Simulation summary

Ba2CdSb2 (Cmc21) | PBEsol | hole mass (harmonic mean over directions) 0.227 m_e | shear modulus (Hill average) 17.74 GPa | Young's modulus (Hill average) 45.10 GPa | Poisson's ratio (Hill average) 0.271 | longitudinal speed of sound in a polycrystal 3.145 km/s | transverse speed of sound in a polycrystal 1.762 km/s
Lu3InC6N12 (R3) | r2SCAN (remark: doubtful: two programs disagree under PBEsol) | hole mass (harmonic mean over directions) 1.878 m_e
Ca2SiSe5 (Cm) | r2SCAN | hole mass (harmonic mean over directions) 0.716 m_e | shear modulus (Hill average) 10.90 GPa | Young's modulus (Hill average) 29.51 GPa | Poisson's ratio (Hill average) 0.353 | longitudinal speed of sound in a polycrystal 3.504 km/s
O4Rb4Rh (C2/m, monoclinic) | HSE06 (remark: doubtful) | hole mass (harmonic mean over directions) 5.160 m_e